Computed values

Q: What does harmonic transition-state theory on r2SCAN+rVV10//rev-vdW-DF2 give for CH3CH(CH3)OH* → CH3CH(CH2)OH* + H* on Ru(0001) precovered with 2.9 PF3/nm² (1.02 nm² of surface per periodic cell) (remark: the same calculation in rev-vdW-DF2 missed its lab check on clean surfaces' barriers; may be too fast, as any rise to the separated fragments isn't counted)?
A: The 200 °C forward rate constant, log10(k/s⁻¹) is 7.9, the 300 °C forward rate constant, log10(k/s⁻¹) is 8.6 and the 400 °C forward rate constant, log10(k/s⁻¹) is 9.1.

Q: What does harmonic transition-state theory on rev-vdW-DF2 give for CCHCO* dissociation to CCHC* + O* at the (100) surface of iridium (remark: this method missed its lab check on barriers)?
A: The 200 °C forward rate constant, log10(k/s⁻¹) is -0.8, the 300 °C forward rate constant, log10(k/s⁻¹) is 1.4, the 400 °C forward rate constant, log10(k/s⁻¹) is 3.0 and the lg(k_rev/s⁻¹) at 300 °C, site-normalised, unit coverages is 7.9.

Task: estimate the harmonic transition-state theory on RPBE//rev-vdW-DF2 result for the elementary step (CH3)2NNH2(ad) → CH3N(CH2)NH2(ad) + H(ad) on acac-modified Mo(110) (ligand density 2.3 nm⁻²) (1.75 nm² cell, acac: acetylacetonate) (remark: the layer has a lower arrangement that the search missed; may be too fast, as any rise to the separated fragments isn't counted; the reactant is unbound in this method, so this means little).
Answer: 200 °C forward rate constant, log10(k/s⁻¹) 7.9, 300 °C forward rate constant, log10(k/s⁻¹) 8.7 and 400 °C forward rate constant, log10(k/s⁻¹) 9.4

Q: What does harmonic transition-state theory on r2SCAN+rVV10//rev-vdW-DF2 give for Rh(CO)2(ads) → Rh(CO)(ads) + CO(ads) on Rh(100) (remark: the same calculation in rev-vdW-DF2 missed its lab check on barriers; an earlier saddle may be higher)?
A: The 200 °C forward rate constant, log10(k/s⁻¹) is 11.1, the 300 °C forward rate constant, log10(k/s⁻¹) is 11.3, the 400 °C forward rate constant, log10(k/s⁻¹) is 11.4 and the lg(k_rev/s⁻¹) at 300 °C, site-normalised, unit coverages is 12.2.